DFT results

Neutral antisite selenium on the hafnium sublattice in HfMoSe3Te (No. 156) (cell size N_atoms = 24) was studied in r2SCAN+rVV10, where its average outward displacement of the defect's nearest neighbors equals 0.119 angstrom and its greatest distance moved by any host atom equals 0.220 angstrom.

Neutral antisite silicon on the germanium sublattice (site 1 of 3) in ordered Ge0.75Si0.25 (No. 2) (cell size N_atoms = 32) was studied in DFT (LDA), where its average outward displacement of the defect's nearest neighbors equals -0.038 angstrom and its greatest distance moved by any host atom equals 0.038 angstrom.